compound & case & method & remark & result \\
\hline
a-Al2O3 with OH coverage of 7.2 nm⁻² & C atom (in a molecule with no bond to the surface; bonded to 2 F and C; one of 2 alike) of intact adsorbed hexafluorobutadiene, adsorption density 0.90 nm⁻² & r2SCAN+rVV10 & one small patch, and a learned potential made the glass; the surface is metastable, as it has a lower form & shortest C–F bond length 1.30 angstrom; longest C–F bond length 1.31 angstrom; bond length d(C-C) 1.33 angstrom; z coordinate relative to the highest non-hydrogen atom of the slab without adsorbate 0.2 angstrom \\
bare monoclinic HfO2(001) & C atom (in C4F4; bonded to 2 F and C, and to O of the surface) of reacted hexafluorobutadiene (split into C4F4 (on Hf and O) and 2 × F (on Hf)), coverage 0.95 per nm² & r2SCAN+rVV10 & the surface is metastable, as it has a lower form; other products may be lower & shortest C–F bond length 1.33 angstrom; longest C–F bond length 1.55 angstrom; bond length d(C-C) 1.49 angstrom; interatomic distance of the C-O bond (adsorbate to substrate) 1.31 angstrom; z coordinate relative to the highest non-hydrogen atom of the slab without adsorbate 1.0 angstrom \\
H/Ru(0001) (1 ML, fcc hollow) & C atom (bonded to 2 F, and to 2 Ru of the surface) of intact adsorbed CF2, adsorption density 0.99 nm⁻² & r2SCAN+rVV10 & at best metastable, as a reacted form is lower; a bond of the surface opens & shortest C–F bond length 1.35 angstrom; longest C–F bond length 1.37 angstrom; closest C–Ru contact distance to the surface 2.05 angstrom; longest C–Ru bond length to the surface 2.08 angstrom; z coordinate relative to the highest non-hydrogen atom of the slab without adsorbate 1.8 angstrom \\
GaN(0001) with 0.75 ML OH and 0.25 ML H2O together capping every top Ga atom & C atom (in C5HF6O2, which has no bond to the surface; bonded to 3 F and C; one of 2 alike) of reacted hexafluoroacetylacetone (enol) (split into C5HF6O2 (with no bond to the surface) and H (on O)), adsorption density 0.95 nm⁻² & r2SCAN+rVV10 & the slab has an unscreened polarization field; the surface is metastable, as it has a lower form; other products may be lower & shortest C–F bond length 1.34 angstrom; longest C–F bond length 1.36 angstrom; bond length d(C-C) 1.54 angstrom; z coordinate relative to the highest non-hydrogen atom of the slab without adsorbate 3.4 angstrom \\